tetragonal Cs₅AgO₂Te (P4/mmm) by r2SCAN+rVV10 -> m*_DOS (electrons) 1.5 m_0, effective density of states in the conduction band at 300 K 4.6e+19 cm⁻³, energy separation between the two lowest conduction bands 1.09 eV, valence-band hole effective mass 2.0 m_0, valence band DOS mass 6.8 m_0, N_V (300 K) 4.5e+20 cm⁻³
trigonal KAgSO₄ (P31c) by r²SCAN -> m*_DOS (electrons) 0.60 m_0, effective density of states in the conduction band at 300 K 1.2e+19 cm⁻³, energy separation between the two lowest conduction bands 0.92 eV, valence-band hole effective mass 3.0 m_0, valence band DOS mass 12 m_0, N_V (300 K) 1e+21 cm⁻³
tetragonal FrMgP (P4/nmm) by r2SCAN+rVV10 -> m*_DOS (electrons) 0.39 m_0, effective density of states in the conduction band at 300 K 6.1e+18 cm⁻³, energy separation between the two lowest conduction bands 0.00 eV, valence-band hole effective mass 1.1 m_0, valence band DOS mass 4.8 m_0, N_V (300 K) 2.7e+20 cm⁻³
triclinic C₇H₁₀B₂O₅ (P1̄) by r2SCAN+rVV10 -> m*_DOS (electrons) 5.0 m_0, effective density of states in the conduction band at 300 K 2.8e+20 cm⁻³, energy separation between the two lowest conduction bands 0.18 eV, valence-band hole effective mass 3.0 m_0, valence band DOS mass 5.1 m_0, N_V (300 K) 2.8e+20 cm⁻³
olivine-type LiNiAsO₄ by r2SCAN+U -> m*_DOS (electrons) 0.47 m_0, effective density of states in the conduction band at 300 K 8.2e+18 cm⁻³, gap to the next-higher conduction band in the same spin channel 0.59 eV, valence-band hole effective mass 9.4 m_0, valence band DOS mass 14 m_0, N_V (300 K) 1.3e+21 cm⁻³
monoclinic GeWO₄ (C2/c) by r2SCAN+U -> m*_DOS (electrons) 6.3 m_0, effective density of states in the conduction band at 300 K 4e+20 cm⁻³, energy separation between the two lowest conduction bands 0.28 eV, valence-band hole effective mass 0.78 m_0, valence band DOS mass 1.1 m_0, N_V (300 K) 2.9e+19 cm⁻³
monoclinic Li₂EuGeO₂S₂ (C2) by r²SCAN -> m*_DOS (electrons) 0.63 m_0, effective density of states in the conduction band at 300 K 1.2e+19 cm⁻³, gap to the next-higher conduction band in the same spin channel 0.61 eV, energy of the opposite-spin conduction band minimum above the CBM 0.21 eV, valence band DOS mass 36 m_0, N_V (300 K) 5.5e+21 cm⁻³
CaFeB14 (Imma) by r²SCAN -> m*_DOS (electrons) 0.85 m_0, effective density of states in the conduction band at 300 K 2e+19 cm⁻³, gap to the next-higher conduction band in the same spin channel 0.00 eV, valence-band hole effective mass 6.1 m_0, valence band DOS mass 8.4 m_0, N_V (300 K) 6.1e+20 cm⁻³
orthorhombic Li₂PbGeO₄ (Pmn2₁) by r²SCAN -> m*_DOS (electrons) 1.2 m_0, effective density of states in the conduction band at 300 K 3.5e+19 cm⁻³, energy separation between the two lowest conduction bands 0.00 eV, valence-band hole effective mass 1.1 m_0, valence band DOS mass 4.7 m_0, N_V (300 K) 2.5e+20 cm⁻³
tetragonal Cs₄Mn₃F₁₀ (I4/mmm) by r2SCAN+U -> m*_DOS (electrons) 0.46 m_0, effective density of states in the conduction band at 300 K 7.7e+18 cm⁻³, gap to the next-higher conduction band in the same spin channel 0.50 eV, valence-band hole effective mass 37 m_0, valence band DOS mass 15 m_0, N_V (300 K) 1.5e+21 cm⁻³
monoclinic Fe₃B₇O₁₄ (Cc) by r2SCAN+U -> m*_DOS (electrons) 22 m_0, effective density of states in the conduction band at 300 K 2.7e+21 cm⁻³, gap to the next-higher conduction band in the same spin channel 0.00 eV, energy of the opposite-spin conduction band minimum above the CBM 2.34 eV, valence band DOS mass 20 m_0, N_V (300 K) 2.3e+21 cm⁻³
rhombohedral RbScIn₂Cl₆ (R3̄) by r2SCAN+rVV10 -> m*_DOS (electrons) 8.2 m_0, effective density of states in the conduction band at 300 K 5.9e+20 cm⁻³, energy separation between the two lowest conduction bands 0.00 eV, valence-band hole effective mass 3.7 m_0, valence band DOS mass 3.5 m_0, N_V (300 K) 1.7e+20 cm⁻³
double perovskite Ba₂MgMoO₆ by r²SCAN -> m*_DOS (electrons) 2.8 m_0, effective density of states in the conduction band at 300 K 1.2e+20 cm⁻³, energy separation between the two lowest conduction bands 0.73 eV, valence-band hole effective mass 2.2 m_0, valence band DOS mass 7.5 m_0, N_V (300 K) 5.2e+20 cm⁻³
triclinic Ag₈Te₃Se (P1) by r²SCAN -> m*_DOS (electrons) 0.29 m_0, effective density of states in the conduction band at 300 K 3.9e+18 cm⁻³, energy separation between the two lowest conduction bands 0.93 eV, valence-band hole effective mass 0.72 m_0, valence band DOS mass 2.0 m_0, N_V (300 K) 6.9e+19 cm⁻³
rhombohedral LuCd₂SbO₆ (R3) by r²SCAN -> m*_DOS (electrons) 0.28 m_0, effective density of states in the conduction band at 300 K 3.6e+18 cm⁻³, energy separation between the two lowest conduction bands 3.13 eV, valence-band hole effective mass 3.9 m_0, valence band DOS mass 5.9 m_0, N_V (300 K) 3.6e+20 cm⁻³
Ba6ZrO8 (Fm-3m) by r²SCAN -> m*_DOS (electrons) 0.70 m_0, effective density of states in the conduction band at 300 K 1.5e+19 cm⁻³, energy separation between the two lowest conduction bands 0.10 eV, valence-band hole effective mass 1.6 m_0, valence band DOS mass 4.8 m_0, N_V (300 K) 2.6e+20 cm⁻³
Cs2Rb2OCl2 (I4/mmm) by r2SCAN+rVV10 -> m*_DOS (electrons) 0.46 m_0, effective density of states in the conduction band at 300 K 7.7e+18 cm⁻³, energy separation between the two lowest conduction bands 0.83 eV, valence-band hole effective mass 1.4 m_0, valence band DOS mass 5.6 m_0, N_V (300 K) 3.3e+20 cm⁻³
orthorhombic Ag₂SiS₃ (Cmc2₁) by r²SCAN -> m*_DOS (electrons) 0.26 m_0, effective density of states in the conduction band at 300 K 3.3e+18 cm⁻³, energy separation between the two lowest conduction bands 0.91 eV, valence-band hole effective mass 1.0 m_0, valence band DOS mass 1.9 m_0, N_V (300 K) 6.6e+19 cm⁻³
orthorhombic BiPO₄ (Pmn2₁) by r²SCAN -> m*_DOS (electrons) 1.1 m_0, effective density of states in the conduction band at 300 K 3e+19 cm⁻³, energy separation between the two lowest conduction bands 0.51 eV, valence-band hole effective mass 0.82 m_0, valence band DOS mass 1.6 m_0, N_V (300 K) 5e+19 cm⁻³
monoclinic C₁₉H₁₆BrP (P2₁) by r2SCAN+rVV10 -> m*_DOS (electrons) 3.3 m_0, effective density of states in the conduction band at 300 K 1.5e+20 cm⁻³, energy separation between the two lowest conduction bands 0.01 eV, valence-band hole effective mass 3.0 m_0, valence band DOS mass 3.6 m_0, N_V (300 K) 1.7e+20 cm⁻³
Ag4ClF3 (Pmmn) by r²SCAN -> m*_DOS (electrons) 0.37 m_0, effective density of states in the conduction band at 300 K 5.7e+18 cm⁻³, energy separation between the two lowest conduction bands 2.05 eV, valence-band hole effective mass 0.86 m_0, valence band DOS mass 1.3 m_0, N_V (300 K) 3.9e+19 cm⁻³
monoclinic C₈H₁₆Br₂CuN₈O₂ (P2₁/c) by r2SCAN+rVV10 -> m*_DOS (electrons) 16 m_0, effective density of states in the conduction band at 300 K 1.6e+21 cm⁻³, gap to the next-higher conduction band in the same spin channel 0.00 eV, energy of the opposite-spin conduction band minimum above the CBM 2.02 eV, valence-band hole effective mass 8.6 m_0, valence band DOS mass 3.3 m_0
C17H17N3Zn (C2/c) by r2SCAN+rVV10 -> m*_DOS (electrons) 7.3 m_0, effective density of states in the conduction band at 300 K 5e+20 cm⁻³, energy separation between the two lowest conduction bands 0.01 eV, valence band DOS mass 18 m_0, N_V (300 K) 2e+21 cm⁻³, energy offset between the first and second valence bands 0.00 eV
BPSe4 (P222) by r2SCAN+rVV10 -> m*_DOS (electrons) 2.1 m_0, effective density of states in the conduction band at 300 K 7.5e+19 cm⁻³, energy separation between the two lowest conduction bands 0.20 eV, valence-band hole effective mass 1.3 m_0, valence band DOS mass 2.2 m_0, N_V (300 K) 8.2e+19 cm⁻³
monoclinic SrAl₂SnS₆ (C2/c) by r2SCAN+rVV10 -> m*_DOS (electrons) 0.35 m_0, effective density of states in the conduction band at 300 K 5.3e+18 cm⁻³, energy separation between the two lowest conduction bands 0.88 eV, valence-band hole effective mass 2.2 m_0, valence band DOS mass 3.1 m_0, N_V (300 K) 1.4e+20 cm⁻³
triclinic BaAg₂GeSeS₃ (P1) by r2SCAN+rVV10 -> m*_DOS (electrons) 0.35 m_0, effective density of states in the conduction band at 300 K 5.1e+18 cm⁻³, energy separation between the two lowest conduction bands 1.50 eV, valence-band hole effective mass 0.46 m_0, valence band DOS mass 0.47 m_0, N_V (300 K) 8e+18 cm⁻³
orthorhombic Cs₂RbMgI₅ (Immm) by r2SCAN+rVV10 -> m*_DOS (electrons) 0.40 m_0, effective density of states in the conduction band at 300 K 6.5e+18 cm⁻³, energy separation between the two lowest conduction bands 0.39 eV, valence-band hole effective mass 1.4 m_0, valence band DOS mass 5.2 m_0, N_V (300 K) 3e+20 cm⁻³
tetragonal Cu₂MgTiSe₄ (I4̄2m) by r²SCAN -> m*_DOS (electrons) 1.0 m_0, effective density of states in the conduction band at 300 K 2.7e+19 cm⁻³, energy separation between the two lowest conduction bands 0.17 eV, valence-band hole effective mass 1.9 m_0, valence band DOS mass 3.6 m_0, N_V (300 K) 1.7e+20 cm⁻³
hexagonal Cs₆CaS₄ (P6₃mc) by r2SCAN+rVV10 -> m*_DOS (electrons) 0.54 m_0, effective density of states in the conduction band at 300 K 9.9e+18 cm⁻³, energy separation between the two lowest conduction bands 0.70 eV, valence-band hole effective mass 1.8 m_0, valence band DOS mass 1.6 m_0, N_V (300 K) 5.2e+19 cm⁻³
Gd3BiRu4O14 (R-3m) by r²SCAN -> m*_DOS (electrons) 2.3 m_0, effective density of states in the conduction band at 300 K 8.6e+19 cm⁻³, gap to the next-higher conduction band in the same spin channel 0.09 eV, valence-band hole effective mass 5.3 m_0, valence band DOS mass 5.0 m_0, N_V (300 K) 2.8e+20 cm⁻³
rhombohedral Li₂AgLaCl₆ (R3) by r²SCAN -> m*_DOS (electrons) 44 m_0, effective density of states in the conduction band at 300 K 7.4e+21 cm⁻³, energy separation between the two lowest conduction bands 0.03 eV, valence-band hole effective mass 5.4 m_0, valence band DOS mass 7.1 m_0, N_V (300 K) 4.8e+20 cm⁻³
tetragonal Fr₂CuBrCl₆ (I4/mmm) by r2SCAN+rVV10 -> m*_DOS (electrons) 1.8 m_0, effective density of states in the conduction band at 300 K 5.9e+19 cm⁻³, energy separation between the two lowest conduction bands 1.75 eV, valence-band hole effective mass 1.1 m_0, valence band DOS mass 8.1 m_0, N_V (300 K) 5.7e+20 cm⁻³